DFT results

Q: What does EAM (force field) give for Co [R-3m]?
A: The bulk modulus is 185 GPa.
In experiments on Co (P63/mmc), the bulk modulus is 181.5 GPa.

Q: What does PBEsol give for cubic AgPdSc$_2$ [Fm-3m, #225]?
A: The bulk modulus is 108 GPa.

Task: estimate the PBEsol result for orthorhombic Au$_5$FePtRu [Pmm2, #25].
Answer: bulk modulus 195 GPa

Task: estimate the MACE-MPA-0 (machine-learned potential) result for monoclinic Cd$_3$Fe$_2$Y$_4$ [P2/m, #10].
Answer: bulk modulus 51 GPa

Q: What does MACE-MPA-0 (machine-learned potential) give for hexagonal BiIn$_2$Ni$_3$ [P6$_3$/mmc, #194]?
A: The bulk modulus is 90 GPa.

Q: What does r²SCAN give for hexagonal HfMgTe$_2$ [P6$_3$/mmc, #194]?
A: The bulk modulus is 71 GPa.

Task: estimate the WC result for tetragonal AlAuS$_2$ [P4$_2$/m, #84] (remark: doubtful: it relaxed to a cell whose proportions differ from the given one's by over 8%).
Answer: bulk modulus 22 GPa

Task: estimate the HSE06 result for rhombohedral AgCo$_2$Sn$_4$ [R-3m, #166].
Answer: bulk modulus 95 GPa